Simulation summary

compound, space group, case, method, remark, result
SnWS₂Se₂, "P-3m1, No. 164", -, r²SCAN+rVV10, -, volume 22.0 Å³ per atom
Cu₇Si₂, "P-3m1, No. 164", at 3 GPa, r2SCAN, -, change in volume -1.774 %
MgSn₃N₄, "Pm-3m, No. 221", -, PBEsol, -, energy of formation 0.08 eV per atom
TlInF₆, "R-3, No. 148", -, HSE06, -, calculated smallest direct gap 4.557 eV; shear modulus (Hill average) 17.17 GPa; Young's modulus (Hill average) 36.58 GPa; elastic constant C11 32.87 GPa; elastic constant C12 -10.01 GPa; elastic constant C13 14.65 GPa
Fe₆CoMn₂Ni₃, "P4mm, No. 99", -, PET-OMat-S (machine-learned potential), -, volume 11.2 Å³ per atom
PtAlIn, "P4/nmm, No. 129", -, r2SCAN, -, lattice constant a 4.316 Å; lattice constant c 6.261 Å; density 9.594 g/cm³; mean distance to the nearest neighbour 2.629 Å
Ti2SiGe, C2/m, +0.5% biaxial strain in the (100) plane, r2SCAN, -, lattice constant a 8.398 Å; lattice constant b 3.667 Å; lattice constant c 8.963 Å; density 5.313 g/cm³; mean distance to the nearest neighbour 2.617 Å; shortest distance from Ge to its first shell of neighbours 2.624 Å
ZnHg₂STe₂, "P3m1, No. 156", -, PET-MAD-S 1.6 (machine-learned potential), -, shear modulus (Hill average) 13.55 GPa; Young's modulus (Hill average) 36.93 GPa; elastic constant C11 59.01 GPa; elastic constant C12 35.27 GPa; elastic constant C13 33.18 GPa; elastic constant C33 89.13 GPa
Zr3Zn4Si2, P-62m, -, HSE06, without LO-TO splitting, top optical phonon 331 cm⁻¹
Ga₇AlTe₂Se₆, "P3m1, No. 156", "+2% uniaxial strain along [1-100], other dimensions held", GLLB-SC, doubtful, mean electron mass 0.15 electron masses
SrLaPt₂P₂, "P-3m1, No. 164", +1% biaxial strain in the (0001) plane, PBEsol, -, volume 21.4 Å³ per atom
TlCu₂BiCl₆, "R-3, No. 148", -, SevenNet-0 (machine-learned potential), without LO-TO splitting, top optical phonon 262 cm⁻¹
In₃GaAl₂As₆, "C222, No. 21", -, SevenNet-l3i5 (machine-learned potential), -, shear modulus (Hill average) 25.89 GPa; Young's modulus (Hill average) 67.33 GPa; Poisson's ratio (Hill average) 0.300; Vickers hardness (empirical estimate) 3.910 GPa; longitudinal speed of sound in a polycrystal 4.357 km/s; transverse speed of sound in a polycrystal 2.329 km/s
MgLa₃O, "Pmmm, No. 47", -, MS0, -, density of states within about 0.2 eV of the Fermi level 0.930 states/eV per atom
Fr₃RbCu₄, "Pmmm, No. 47", -, r²SCAN+SOC, -, volume 39.6 Å³ per atom
BaGe₃O₄, "P-62c, No. 190", +2.4% biaxial strain in the (10-10) plane, HSE06, -, calculated smallest direct gap 3.211 eV
tribarium silicate (Ba₃SiO₅), "I4/mcm, No. 140", -, HSE06, -, calculated band gap 5.06 eV
B2 NiMn, "Pm-3m, No. 221", "+1% biaxial strain in the (001) plane, other dimensions held", PBEsol+SOC, -, net moment 2.16 μB per atom
tetrataenite (NiFe), -, -, HSE12s, -, calculated band gap 0.00 eV
TaWB, P4/mbm, -, PBEsol, -, elastic constant C33 493.9 GPa; elastic constant C44 173.9 GPa; Poisson's ratio (Hill average) 0.246; longitudinal speed of sound in a polycrystal 5.747 km/s; transverse speed of sound in a polycrystal 3.334 km/s; elastic Debye temperature 471.5 K
Sr₂Sc₂O₅, "P4/mmm, No. 123", -2% uniaxial strain along [100], SCAN+rVV10, doubtful, hole mass (harmonic mean over directions) 1.165 m_e
MnPd2PtNi4, P4/mmm, -, MACE-MPA-0 (machine-learned potential), -, bulk modulus 177 GPa
YZr₂Au₃, "P4/mmm, No. 123", -, optB88-vdW, -, calculated band gap 0.00 eV
FePd8Cu2, C2/m, -2% biaxial strain in the (001) plane, r2SCAN, -, net moment 0.48 μB per atom
Ba₂SrIn₂As₄, "C2/m, No. 12", +1.6% biaxial strain in the (001) plane, PET-OMat-S (machine-learned potential), -, "energy relative to the unstrained cell 3.065 meV/atom; mean in-plane stress, positive in tension 0.958 GPa"
TiMo₂Al₂, "P4/mbm, No. 127", -, HSE12, -, calculated band gap 0.00 eV
PtAg3Cu4, Pmm2, +0.75% biaxial strain in the (010) plane, r2SCAN, -, calculated band gap 0.00 eV
Pd₃NiGe₄, "Pm, No. 6", -, MACE-MPA-0 (machine-learned potential), -, lowest optical phonon at the zone centre (negative if imaginary) 78.45 cm⁻¹
CrV₂WN₄, "P-6m2, No. 187", -1.5% uniaxial strain along [0001], r2SCAN, -, volume 8.8 Å³ per atom
Ba2PbMnO6, P-3m1, spins 120° spiral, PBEsol, -, largest spin moment on one atom 2.670 μB
PrCoSi, "P4/nmm, No. 129", -, PBEsol+U, -, density of states within about 0.2 eV of the Fermi level 0.665 states/eV per atom; spin polarisation near the Fermi level 54.73 %; largest spin moment on one atom 1.988 μB
Ag₂Cu₃CoSn₂, "Pm, No. 6", at 2 GPa, r2SCAN, -, lattice constant a 4.634 Å; lattice constant b 4.398 Å; lattice constant c 5.925 Å; density 9.663 g/cm³; mean distance to the nearest neighbour 2.635 Å; shortest distance from Ag to its first shell of neighbours 2.641 Å